Formula; Case; Functional; Zn-C separation at the saddle point for the dissociating bond [Å]; Magnitude of the imaginary vibrational wavenumber at the saddle point, slab kept rigid [1/cm]; Q_ads^TS (Bader, net) [e]; ΔZPE‡ (forward) [eV]
reaction Zn(C2H5)2* → Zn(C2H5)* + C2H5* on Ru(0001) precovered with 3.1 Me-amd per nm²; 1.59 nm² cell, Me-amd: N,N'-dimethylacetamidinate; rev-vdW-DF2; 2.21; 40; -0.23; 0.01